Calculated properties

* InGaZnO₄ (amorphous, low density, 5.24 g/cm³), O atom (bonded to 2 In and 2 Zn; to 1 In and 2 Zn without the defect; 3.11 Å from the defect) at an O vacancy (charge 0; the missing O was bonded to 3 In and 1 Zn; nearest metals In at 1.5 Å, In at 2.0 Å, Zn at 2.8 Å, In at 2.8 Å and In at 3.3 Å): r2SCAN (remark: not checked against measurements; a learned potential made the glass; with the core hole its sign may differ) initial-state O 1s binding energy relative to the average for oxygen in the defect-free film -0.66 eV, initial-state contribution to the O 1s binding energy shift, referenced to the same atom with no defect present -0.16 eV
* amorphous mixed oxide of indium, gallium and zinc in the atomic proportions 2:1:1, O atom (bonded to 2 Ga and 1 Zn; 2.66 Å from the defect) at interstitial H (charge -1; as H on metal; nearest metals Zn at 1.7 Å, Zn at 1.8 Å, In at 2.1 Å, In at 3.1 Å and In at 3.3 Å): r2SCAN (remark: not checked against measurements; a learned potential made the glass; usually not the lowest form at this charge; without the cell's charged background, about 0.2 eV higher per unit of positive charge; with the core hole its sign may differ) initial-state O 1s binding energy relative to the average for oxygen in the defect-free film -0.27 eV, initial-state contribution to the O 1s binding energy shift, referenced to the same atom with no defect present -0.30 eV
* amorphous In-Ga oxide (In:Ga = 1:1), O atom (bonded to 1 In and 2 Ga; 3.02 Å from the defect) at an O vacancy holding one H (charge +1; as H on metal; the missing O was bonded to 1 In and 2 Ga; nearest metals Ga at 1.8 Å, In at 2.0 Å, Ga at 2.7 Å, Ga at 3.0 Å and In at 3.2 Å): r2SCAN (remark: not checked against measurements; a learned potential made the glass; without the cell's charged background, about 0.2 eV higher per unit of positive charge; with the core hole its sign may differ) initial-state O 1s binding energy relative to the average for oxygen in the defect-free film 0.12 eV, initial-state contribution to the O 1s binding energy shift, referenced to the same atom with no defect present -0.05 eV
* amorphous mixed oxide of indium, gallium and zinc in the atomic proportions 1:1:2, O atom (bonded to 1 Ga and 3 Zn; 3.93 Å from the defect) at interstitial H (charge -1; as H on metal; nearest metals Zn at 1.7 Å, In at 1.9 Å, Zn at 2.3 Å, Zn at 2.9 Å and Ga at 3.1 Å): r2SCAN (remark: not checked against measurements; a learned potential made the glass; usually not the lowest form at this charge; includes a lasting rearrangement of the glass; without the cell's charged background, about 0.2 eV higher per unit of positive charge; with the core hole its sign may differ) initial-state O 1s binding energy relative to the average for oxygen in the defect-free film 0.35 eV, initial-state contribution to the O 1s binding energy shift, referenced to the same atom with no defect present 0.00 eV